Q: What does G0W0 from r2SCAN, with spin-orbit coupling where it matters, at 300 K give for zinc-blende Ge₀.₅Si₀.₅ (F4̄3m, no. 216) (start: r²SCAN, carriers: holes)?
A: The G0W0 hole density-of-states effective mass is 0.56 m_e.

Q: What does DFT (r2SCAN) give for orthorhombic Cs₂HfO₃ (Cmc2₁, no. 36)?
A: The calculated band gap is 3.56 eV.